Co4 Ga1 La1 (No. 65) by HSE06 -> volume 16.6 Å³/atom
ordered NaCl0.5Br0.5 (No. 115) by PBEsol -> highest zone-centre vibration of the computed cell 198.3 cm⁻¹
B2 F2 Pb1 S3 (No. 157) by BEEF-vdW (remark: doubtful) -> hole mass (harmonic mean over directions) 0.604 m_e
Hf1 Nb2 Ru3 (No. 123) by PET-OMat-S (machine-learned potential) (remark: doubtful: the cell is unstable against strain in DFT) -> shear modulus (Hill average) 50.32 GPa, Young's modulus (Hill average) 140.0 GPa, elastic constant C11 257.4 GPa, elastic constant C12 186.5 GPa, elastic constant C13 195.7 GPa, elastic constant C33 252.2 GPa
Cu1 Ru4 Ta3 (No. 47), +4.5% uniaxial strain along [001] by r²SCAN -> volume 15.3 Å³/atom
Ca1 H1 N1 (No. 107), on the lattice of SrHN by PBEsol -> lowest optical phonon at the zone centre (negative if imaginary) 32.49 cm⁻¹, mean electronic relative permittivity 4.794, long-wavelength refractive index (mean over directions) 2.190, birefringence (extraordinary less ordinary index) -0.159
Nb1 Pd1 Ta1 (No. 129) by HSE06 -> volume 16.8 Å³/atom
Sc3Sb2Te (Immm) by r2SCAN+SOC -> density of states within about 0.4 eV of the Fermi level 0.441 states/eV per atom
Ac1 Ag1 H1 P1 (No. 129), +1.2% shear strain between [100] and [001] by SevenNet-0 (machine-learned potential) -> energy relative to the unstrained cell 0.363 meV/atom, shear stress 0.520 GPa
MoSeTe (P-3m1) by r2SCAN+rVV10 -> computed band gap 0.00 eV
Cs2Ni4Se3S (Amm2) by SevenNet-l3i5 (machine-learned potential) (remark: doubtful: it relaxed to a cell whose proportions differ from the given one's by over 8%) -> lowest optical phonon at the zone centre (negative if imaginary) 48.72 cm⁻¹
Li1 O6 Sc1 Sn2 (No. 146), +1.2% uniaxial strain along [0001] by PET-OMat-S (machine-learned potential) -> energy relative to the unstrained cell 0.948 meV/atom, uniaxial stress, positive in tension 2.103 GPa
Ta3 Ti1 W4 (No. 25) by r²SCAN -> electron-phonon coupling constant λ 0.839, electrons' mean free path at 300 K 1.784 nm
Pb2 S1 Te3 Zn2 (No. 6) by PBEsol -> volume 29.1 Å³/atom
ordered Ga0.8In0.2As (No. 119) by HSE06 -> energy of formation -0.43 eV/atom
Al1 Co1 Si1 (No. 11), at 9 GPa by r²SCAN (remark: without LO-TO splitting) -> top optical phonon 498 cm-1